DFT results

Formula & Symmetry & Method & Result \\
\hline
MnTe$_6$O$_{13}$ & R-3 & r2SCAN+U & largest atom-resolved magnetic moment 4.22 μ_B; J$_s$ 0.00 T; energy gain of the FM state over the most stable alternative spin configuration -4 meV per magnetic atom \\
Li$_3$Ni$_3$FeO$_8$ & C2/m & r2SCAN+U & largest atom-resolved magnetic moment 3.98 μ_B; J$_s$ 0.26 T; energy gain of the FM state over the most stable alternative spin configuration -27 meV per magnetic atom \\
CuCoF$_3$ & R-3c & r2SCAN+U & largest atom-resolved magnetic moment 2.64 μ_B; J$_s$ 0.00 T; energy gain of the FM state over the most stable alternative spin configuration -21 meV per magnetic atom \\
D019 Ni$_3$In & - & r²SCAN & largest atom-resolved magnetic moment 0.32 μ_B; abs((N_↑ − N_↓)/(N_↑ + N_↓)) at E$_F$ 66 % \\